Relaxed structures from a DFT study of these cases:
- the reaction In(tfac)2* + F* + Htfac(g) → In(tfac)3* + HF(g) (tfac = trifluoroacetylacetonate) at a top In atom (originally bonded to 3 O and 3 F) on fluorinated bixbyite In2O3(111), with 3.4 F per nm²
- the reaction In(tfac)3* → In vacancy + In(tfac)3(g) (tfac = trifluoroacetylacetonate) at a top In atom (originally bonded to 3 O and 3 F) on fluorinated bixbyite In2O3(111), with 3.4 F per nm²
- the reaction In* + 3 F* → In vacancy + InF3(g) at a top In atom (originally bonded to 3 O and 3 F) on fluorinated bixbyite In2O3(111), with 3.4 F per nm²
- the reaction In* + 3 F* + 3 Htfac(g) → In vacancy + In(tfac)3(g) + 3 HF(g) (tfac = trifluoroacetylacetonate) at a top In atom (originally bonded to 3 O and 3 F) on fluorinated bixbyite In2O3(111), with 3.4 F per nm²
- a top In atom (originally bonded to 3 O and 3 F) carrying 2 tfac (the surface has 2 F fewer; tfac = trifluoroacetylacetonate) on fluorinated bixbyite In2O3(111), with 3.4 F per nm²
- a top In atom (originally bonded to 3 O and 3 F) carrying 3 tfac (the surface has 3 F fewer; tfac = trifluoroacetylacetonate) on fluorinated bixbyite In2O3(111), with 3.4 F per nm²

They can include metastable forms and reference structures, such as a clean host or a free molecule. Learned potentials proposed many of the starting structures, and made any amorphous part.

A slab (C15F18H12In48O72), relaxed in r2SCAN+rVV10 with the first 43 atoms held:
165
Lattice="14.3236 0 0 -7.1618 12.4046 0 0 0 27.5" pbc="T T F"
F 4.151 0.143 6.001
F 12.12 3.526 6
F 5.206 8.733 6
F -0.077 6.39 6.285
F 1.662 9.144 6.285
F -1.592 9.274 6.285
O 3.451 6.006 6.653
O -3.689 6.41 6.653
O 0.23 12.391 6.653
O 8.844 3.03 6.839
O 5.36 3.228 6.839
O 7.274 6.145 6.839
O 10.521 0.148 6.889
O 2.026 3.216 6.889
O 8.93 9.039 6.889
In -1.907 5.341 7.19
In 3.485 8.084 7.189
In -1.586 11.382 7.19
In 3.672 1.929 7.34
In 7.034 1.99 7.258
In 10.812 2.217 7.339
In 9.079 5.097 7.258
In 5.366 5.315 7.258
In 6.993 8.256 7.339
In -0.003 8.269 7.433
In 1.715 5.209 7.535
In -3.512 8.311 7.535
In 1.789 11.287 7.535
In 0.351 2.24 7.654
In -5.401 10.977 7.653
In 5.042 11.591 7.654
O 1.878 0.639 7.798
O 12.827 1.309 7.797
O 6.772 10.455 7.797
O -0.246 4.362 8.107
O 3.502 10.012 8.106
O -3.265 10.432 8.107
O 5.278 0.785 8.201
O 11.001 4.179 8.202
O 5.2 7.438 8.201
O -1.668 7.31 8.318
O 1.661 7.307 8.317
O -0.001 10.191 8.318
O 7.296 2.247 9.365
O 5.434 4.959 9.374
O 8.729 5.194 9.354
O 10.522 1.833 9.56
O 3.483 2.368 9.57
O 7.463 8.22 9.557
O 1.956 4.883 9.724
O -3.908 8.265 9.709
O 1.941 11.656 9.718
O 0.308 2.036 9.816
O -5.556 11.138 9.817
O 5.226 11.647 9.798
In 2.048 0.863 10.205
In 5.374 1.331 10.202
In 12.56 1.352 10.152
In 10.476 3.992 10.194
In 5.604 7.075 10.209
In 6.854 10.215 10.166
In 0.006 4.144 10.295
In -3.572 10.336 10.267
In 3.563 10.321 10.275
In 7.155 4.14 10.387
In -2.061 7.389 10.443
In 1.787 6.921 10.451
In 8.915 7 10.528
In 0.266 10.497 10.457
In 8.752 1.184 10.558
In 3.795 4.214 10.591
O -0.282 6.296 10.777
O 1.841 9.005 10.777
O -1.57 9.496 10.765
O -1.917 3.457 10.896
O 5.121 9.013 10.911
O -3.229 12.339 10.908
O 6.857 0.082 11.104
O 10.822 5.907 11.082
O 3.772 6.408 11.129
O 5.542 3.091 11.443
O 8.875 3.244 11.432
O 7.105 6.081 11.396
O 12.597 1.035 12.2
O 7.077 10.47 12.223
O 1.851 1.068 12.299
O 0.337 4.018 12.439
O -3.878 10.092 12.384
O 3.513 10.707 12.395
O 9.034 0.704 12.716
O 9.195 7.498 12.694
O 3.279 4.151 12.754
In -0.335 6.028 12.931
O 1.522 6.973 12.913
O -1.908 7.57 12.872
In 2.086 9.124 12.93
In -1.787 9.641 12.916
O 0.347 10.264 12.871
In -1.63 2.972 13.079
In 5.359 9.561 13.112
In -3.81 12.247 13.095
In 7.069 0.093 13.235
In 10.708 6.089 13.199
In 8.579 9.482 13.234
In 11.044 0.221 13.258
In 3.639 6.238 13.266
In 1.776 2.775 13.441
In 8.963 2.889 13.524
In 5.231 3.297 13.534
In 7.386 6.372 13.491
O 5.551 5.399 13.748
O -1.899 11.574 13.687
O -1.955 4.974 13.757
O 3.792 8.27 13.766
O 6.997 2.157 13.908
O 8.989 4.997 13.893
O 10.885 2.236 14.041
O 6.927 8.357 14
O 3.837 1.747 14.163
F -0.099 2.325 14.419
F -5.106 11.092 14.439
F 4.93 11.257 14.504
O 2.095 3.67 15.448
H -0.072 4.974 15.513
F -2.681 9.492 15.547
H 6.983 12.239 15.609
F -0.525 9.417 15.701
C 2.055 4.882 15.793
H 0.725 6.585 15.773
O 4.788 3.828 15.853
C 0.721 5.522 16.029
C 3.233 5.635 16.021
C 4.491 5.023 16.11
O 1.959 0.906 16.154
H 0.537 11.493 16.231
H 9.089 1.105 16.321
In 3.938 1.726 16.253
F 6.841 5.48 16.283
C -1.635 9.946 16.274
C -0.351 12.104 16.337
H 3.144 6.661 16.355
C -1.601 11.485 16.351
H 13.2 1.059 16.483
F 5.494 7.169 16.472
O -2.735 11.994 16.53
C 14.031 0.356 16.554
C 6.958 1.057 16.714
H 8.325 2.686 16.687
C 5.63 5.865 16.72
C 0.961 1.083 16.901
C 8.333 1.62 16.916
O 5.992 1.824 16.963
H 0.503 5.455 17.1
H 6.629 12.044 17.345
F -1.744 9.419 17.494
H 8.609 1.512 17.969
C 0.98 1.927 18.046
O 3.295 2.587 18.07
F 5.614 5.688 18.052
C 2.092 2.597 18.501
H 0.057 2.052 18.591
F 2.103 4.83 19.235
C 1.935 3.563 19.68
F 0.729 3.506 20.262
F 2.856 3.342 20.619

A slab (C15F18H12In48O72), relaxed in r2SCAN+rVV10 with the first 43 atoms held:
165
Lattice="14.3236 0 0 -7.1618 12.4046 0 0 0 27.5" pbc="T T F"
F 4.151 0.143 6.001
F 12.12 3.526 6
F 5.206 8.733 6
F -0.077 6.39 6.285
F 1.662 9.144 6.285
F -1.592 9.274 6.285
O 3.451 6.006 6.653
O -3.689 6.41 6.653
O 0.23 12.391 6.653
O 8.844 3.03 6.839
O 5.36 3.228 6.839
O 7.274 6.145 6.839
O 10.521 0.148 6.889
O 2.026 3.216 6.889
O 8.93 9.039 6.889
In -1.907 5.341 7.19
In 3.485 8.084 7.189
In -1.586 11.382 7.19
In 3.672 1.929 7.34
In 7.034 1.99 7.258
In 10.812 2.217 7.339
In 9.079 5.097 7.258
In 5.366 5.315 7.258
In 6.993 8.256 7.339
In -0.003 8.269 7.433
In 1.715 5.209 7.535
In -3.512 8.311 7.535
In 1.789 11.287 7.535
In 0.351 2.24 7.654
In -5.401 10.977 7.653
In 5.042 11.591 7.654
O 1.878 0.639 7.798
O 12.827 1.309 7.797
O 6.772 10.455 7.797
O -0.246 4.362 8.107
O 3.502 10.012 8.106
O -3.265 10.432 8.107
O 5.278 0.785 8.201
O 11.001 4.179 8.202
O 5.2 7.438 8.201
O -1.668 7.31 8.318
O 1.661 7.307 8.317
O -0.001 10.191 8.318
O 7.305 2.235 9.361
O 5.438 4.953 9.353
O 8.729 5.215 9.358
O 3.491 2.375 9.541
O 7.467 8.182 9.537
O 10.539 1.836 9.574
O 1.941 4.895 9.736
O -3.905 8.262 9.725
O 1.944 11.651 9.727
O 0.291 2.046 9.807
O -5.539 11.114 9.79
O 5.253 11.646 9.815
In 2.058 0.843 10.097
In 6.89 10.186 10.146
In 5.394 1.323 10.195
In 12.562 1.332 10.208
In 10.477 4.005 10.198
In 5.619 7.071 10.186
In 0.002 4.143 10.297
In -3.589 10.311 10.309
In 3.566 10.361 10.312
In 7.153 4.136 10.365
In 3.8 4.225 10.543
In 1.785 6.948 10.462
In -2.061 7.388 10.467
In 0.254 10.492 10.465
In 8.768 1.186 10.565
In 8.909 6.997 10.559
O -0.275 6.282 10.81
O 1.854 9.033 10.828
O -1.583 9.5 10.812
O -1.909 3.449 10.892
O 5.11 9.016 10.855
O -3.207 12.325 10.858
O 6.859 0.068 11.113
O 10.844 5.898 11.116
O 3.785 6.433 11.091
O 5.523 3.096 11.419
O 8.853 3.278 11.407
O 7.04 6.041 11.419
O 1.782 1.012 12.125
O 7.215 10.237 12.178
O 12.567 1.028 12.294
O 0.292 3.95 12.525
O -3.892 10.163 12.494
O 3.612 10.71 12.493
O 9.161 7.467 12.646
O 9.046 0.737 12.668
O 3.224 4.236 12.679
O 1.536 6.981 12.931
O -1.904 7.599 12.897
O 0.345 10.258 12.923
In -1.679 3.011 13.043
In -0.327 6.055 12.967
In 2.116 9.169 12.996
In 5.426 9.45 12.998
In -1.812 9.68 12.982
In -3.767 12.34 13.009
In 1.852 2.711 13.229
In 3.68 6.244 13.209
In 7.119 0.066 13.251
In 10.696 6.143 13.258
In 11.006 0.248 13.441
In 8.635 9.398 13.436
In 8.894 2.932 13.492
In 5.178 3.214 13.505
In 7.328 6.286 13.506
O -1.895 11.631 13.748
O -1.938 4.999 13.763
O 3.823 8.241 13.773
O 6.971 2.141 13.915
O 10.826 2.409 13.939
O 8.955 5.017 13.937
O 5.477 5.273 13.922
O 3.666 1.857 13.991
O 6.852 8.223 14.011
F -5.549 11.599 14.124
F 5.667 11.216 14.279
F 0.126 1.943 14.42
O 2.675 11.808 15.124
O -4.432 8.749 15.162
In 7.128 12.353 15.354
O 12.23 0.793 15.536
F -3.232 6.446 15.827
O 7.667 10.264 15.864
F 0.086 12.074 15.891
O 1.792 0.788 16.146
C 9.576 0.047 16.189
C 9.453 8.145 16.197
H 5.328 8.68 16.17
C 11.609 1.417 16.449
H 4.19 1.396 16.508
H 12.011 3.461 16.481
C 7.29 9.264 16.531
H -2.86 12.062 16.616
C 10.298 1.041 16.823
C -3.832 7.193 16.797
C 8.233 8.242 16.832
C 1.087 12.005 16.814
C 5.88 9.147 16.994
C 3.912 0.545 17.13
H -0.984 2.476 17.111
C 12.257 2.589 17.101
C 2.423 0.425 17.179
H 5.447 10.128 17.185
F 1.158 10.724 17.201
F -2.85 7.894 17.387
O 6.698 12.355 17.525
H 7.989 7.518 17.595
H 9.848 1.537 17.67
F 10.004 6.335 17.696
F 7.858 0.329 17.862
H 5.785 8.511 17.873
H 4.365 0.597 18.118
H 11.882 2.767 18.107
C -5.376 12.338 18.342
C -6.747 12.195 18.428
H -4.776 12.115 19.21
F 6.401 10.572 19.69
C 6.962 11.794 19.776
F 13.155 0.252 20.121
F -6.473 11.757 20.778
